SrHfGe2O7 (C2) was studied in r2SCAN, where its square of the largest thickness-shear coupling factor k equals 7.0 %, its maximum e_31,f of a clamped film equals 0.97 C/m² and its highest figure of merit for piezoelectric energy harvesting equals 6.7 GPa.
Within r2SCAN, Cu2GaAlSe2S2 (C2) is found to have a square of the largest thickness-shear coupling factor k of 0.1 %, a maximum e_31,f of a clamped film of 0.08 C/m² and a highest figure of merit for piezoelectric energy harvesting of 0.1 GPa.
Within r2SCAN, aluminum nitride (AlN) is found to have a square of the largest thickness-shear coupling factor k of 6.2 %, a maximum e_31,f of a clamped film of 1.00 C/m² and a highest figure of merit for piezoelectric energy harvesting of 11.7 GPa.
Within r2SCAN, GaBaGeH (P3m1) is found to have a square of the largest thickness-shear coupling factor k of 0.9 %, a maximum e_31,f of a clamped film of 0.50 C/m² and a highest figure of merit for piezoelectric energy harvesting of 1.5 GPa.
Cr4MnZnSe8 (F-43m) was studied in r2SCAN and HSE06, where its square of the largest thickness-shear coupling factor k equals 0.0 %, its maximum e_31,f of a clamped film equals 0.03 C/m² and its highest figure of merit for piezoelectric energy harvesting equals 0.01 GPa.
MgP2 (P4_32_12) was studied in r2SCAN, where its square of the largest thickness-shear coupling factor k equals 0.0 %, its maximum e_31,f of a clamped film equals 0.01 C/m² and its highest figure of merit for piezoelectric energy harvesting equals 0 GPa.
BaNiF4 (Cmc21) was studied in r2SCAN+U and HSE06, where its square of the largest thickness-shear coupling factor k equals 11.7 %, its maximum e_31,f of a clamped film equals 0.87 C/m² and its highest figure of merit for piezoelectric energy harvesting equals 6.8 GPa.
MoWGaO6 (Pc) was studied in r2SCAN+U and HSE06, where its square of the largest thickness-shear coupling factor k equals 0.4 %, its maximum e_31,f of a clamped film equals 0.44 C/m² and its highest figure of merit for piezoelectric energy harvesting equals 0.75 GPa.
GaAlO3 (Pna21) was studied in r2SCAN, where its square of the largest thickness-shear coupling factor k equals 2.2 %, its maximum e_31,f of a clamped film equals 0.45 C/m² and its highest figure of merit for piezoelectric energy harvesting equals 1.6 GPa.
Within r2SCAN, GaBiTeO6 (P312) is found to have a square of the largest thickness-shear coupling factor k of 1.6 %, a maximum e_31,f of a clamped film of 0.70 C/m² and a highest figure of merit for piezoelectric energy harvesting of 2.5 GPa.
19H-SiC (P3m1) was studied in r2SCAN, where its square of the largest thickness-shear coupling factor k equals 0.0 %, its maximum e_31,f of a clamped film equals 0.03 C/m² and its highest figure of merit for piezoelectric energy harvesting equals 0.01 GPa.
BaB2S4 (Cc) was studied in r2SCAN, where its square of the largest thickness-shear coupling factor k equals 9.3 %, its maximum e_31,f of a clamped film equals 0.47 C/m² and its highest figure of merit for piezoelectric energy harvesting equals 2.8 GPa.
Within r2SCAN, suolunite (Ca2Si2O5(OH)2·H2O) is found to have a square of the largest thickness-shear coupling factor k of 1.3 %, a maximum e_31,f of a clamped film of 0.18 C/m² and a highest figure of merit for piezoelectric energy harvesting of 0.51 GPa.
Within r2SCAN, Zn4Se3S (P-43m) is found to have a square of the largest thickness-shear coupling factor k of 0.0 %, a maximum e_31,f of a clamped film of 0.03 C/m² and a highest figure of merit for piezoelectric energy harvesting of 0 GPa.
CrMn3O8 (P6_3mc) was studied in r2SCAN+U and HSE06, where its square of the largest thickness-shear coupling factor k equals 3.0 %, its maximum e_31,f of a clamped film equals 0.74 C/m² and its highest figure of merit for piezoelectric energy harvesting equals 3.1 GPa.
BeGeN2 (Pna2_1) was studied in r2SCAN, where its square of the largest thickness-shear coupling factor k equals 0.2 %, its maximum e_31,f of a clamped film equals 0.24 C/m² and its highest figure of merit for piezoelectric energy harvesting equals 0.7 GPa.
Within r2SCAN+rVV10 and r2SCAN, Mo2Se3S (P3m1) is found to have a square of the largest thickness-shear coupling factor k of 0.3 %, a maximum e_31,f of a clamped film of 0.02 C/m² and a highest figure of merit for piezoelectric energy harvesting of 0 GPa.
NaLaCoWO6 (P21) was studied in r2SCAN+U and HSE06, where its square of the largest thickness-shear coupling factor k equals 1.3 %, its maximum e_31,f of a clamped film equals 0.38 C/m² and its highest figure of merit for piezoelectric energy harvesting equals 0.68 GPa.
Within r2SCAN, defect chalcopyrite zinc aluminum selenide is found to have a square of the largest thickness-shear coupling factor k of 0.3 %, a maximum e_31,f of a clamped film of 0.10 C/m² and a highest figure of merit for piezoelectric energy harvesting of 0.1 GPa.
SnCuEr3S7 (P6_3) was studied in r2SCAN, where its square of the largest thickness-shear coupling factor k equals 3.6 %, its maximum e_31,f of a clamped film equals 0.47 C/m² and its highest figure of merit for piezoelectric energy harvesting equals 1.6 GPa.
Within r2SCAN+rVV10 and r2SCAN, rubidium disulfide (Rb2S2) (P-62m) is found to have a square of the largest thickness-shear coupling factor k of 0.7 %, a maximum e_31,f of a clamped film of 0.07 C/m² and a highest figure of merit for piezoelectric energy harvesting of 0.12 GPa.
MoZnTeO6 (P2_12_12) was studied in r2SCAN+rVV10 and r2SCAN, where its square of the largest thickness-shear coupling factor k equals 0.2 %, its maximum e_31,f of a clamped film equals 0.14 C/m² and its highest figure of merit for piezoelectric energy harvesting equals 0.1 GPa.
RuNiHf2Sb2 (I-42d) was studied in r2SCAN, where its square of the largest thickness-shear coupling factor k equals 0.5 %, its maximum e_31,f of a clamped film equals 0.32 C/m² and its highest figure of merit for piezoelectric energy harvesting equals 0.47 GPa.
Nd3WO6(BO3) (P63) was studied in r2SCAN, where its square of the largest thickness-shear coupling factor k equals 3.3 %, its maximum e_31,f of a clamped film equals 0.40 C/m² and its highest figure of merit for piezoelectric energy harvesting equals 1.3 GPa.
ZnFeO(PO4) (Cc) was studied in r2SCAN+U and HSE06, where its square of the largest thickness-shear coupling factor k equals 9.7 %, its maximum e_31,f of a clamped film equals 1.24 C/m² and its highest figure of merit for piezoelectric energy harvesting equals 10.8 GPa.
CrCu2Se4 (P-42m) was studied in r2SCAN+rVV10 and r2SCAN, where its square of the largest thickness-shear coupling factor k equals 2.3 %, its maximum e_31,f of a clamped film equals 0.30 C/m² and its highest figure of merit for piezoelectric energy harvesting equals 1.1 GPa.
Within r2SCAN, LaSrON (R3m) is found to have a square of the largest thickness-shear coupling factor k of 21.4 %, a maximum e_31,f of a clamped film of 2.27 C/m² and a highest figure of merit for piezoelectric energy harvesting of 13.0 GPa.
Within r2SCAN, Ca4LaO(BO3)3 (Cm) is found to have a square of the largest thickness-shear coupling factor k of 12.3 %, a maximum e_31,f of a clamped film of 0.84 C/m² and a highest figure of merit for piezoelectric energy harvesting of 5.8 GPa.
In6Ca2BaO12 (P-6) was studied in r2SCAN, where its square of the largest thickness-shear coupling factor k equals 0.7 %, its maximum e_31,f of a clamped film equals 0.38 C/m² and its highest figure of merit for piezoelectric energy harvesting equals 0.97 GPa.
Within r2SCAN+U and HSE06, CrGeNbO6 (P4_2nm) is found to have a square of the largest thickness-shear coupling factor k of 4.1 %, a maximum e_31,f of a clamped film of 1.15 C/m² and a highest figure of merit for piezoelectric energy harvesting of 6.8 GPa.
Within r2SCAN, SiPN3 (P2_1) is found to have a square of the largest thickness-shear coupling factor k of 2.2 %, a maximum e_31,f of a clamped film of 0.42 C/m² and a highest figure of merit for piezoelectric energy harvesting of 2.5 GPa.
Within r2SCAN, δ-BiBO is found to have a square of the largest thickness-shear coupling factor k of 1.6 %, a maximum e_31,f of a clamped film of 1.31 C/m² and a highest figure of merit for piezoelectric energy harvesting of 7.2 GPa.